First-principles data

* clean Co(0001) surface, surface Co atom (bonded to 9 Co, and to N of the adsorbate; 0.1 Å above the adsorbate-free surface's top heavy atom; one of 3 alike) beside the adsorbed product of the step Ti(NMe2)4 → Ti(NMe2)3* + NMe2*, areal coverage of 1.19 per square nanometer: r2SCAN+rVV10 (remark: the product may have lower forms) shortest bond length Co-Co 2.44 Å, longest bond length Co-Co 2.54 Å, bond length Co-N (to the adsorbate) 2.01 Å